According to r²SCAN+U, cubic actinium cobalt oxide (AcCoO3) (space group Pm-3m) has a largest atom-resolved magnetic moment of 2.03 Bohr magnetons, a saturation magnetic polarisation J_s of 0.39 T and an energetic preference for ferromagnetism over the lowest-lying alternative ordering of 135 meV per magnetic atom.

At the r²SCAN+rVV10 level, tetragonal Ca-Cd-Bi compound CaCdBi2 (space group I4/mmm) shows a volume per atom of 28.8 Å³ per atom.

According to PBE against the same mixture, monoclinic CsAs3F10 (space group Cm) (compare: mixture) has an E(compound) − E(competing-phase mixture) in DFT-PBE of 27 meV/atom.

According to r²SCAN+U, orthorhombic manganese titanium oxide (Mn3Ti3O8) (space group P2221) has a ΔE_f of -2.73 eV/atom.

According to HSE06, Hf4Ta2O13 (space group P-1) has a volume per atom of 10.5 Å³ per atom.

At the r²SCAN+U+V (U and V by linear response) level, tetragonal copper manganese fluoride (CuMnF4) (space group I4/mcm) (element: Cu) shows a largest magnetic moment on any atom calculated with r2SCAN+U+V of 4.42 Bohr magnetons.

At the r²SCAN+rVV10 level, cubic N2H8ReI6 (space group Fm-3m) shows a ΔE_f of -0.36 eV/atom.

At the r2SCAN level, monoclinic La-Fe-Ni compound LaFeNi2 (space group C2/m) shows a mass per unit volume of 8.17 g/cc, an E_compound − E_competing phases of 118 meV/atom, an energy of cohesion of 4.57 eV/atom and a DOS at the Fermi level of 0.69 per eV per atom.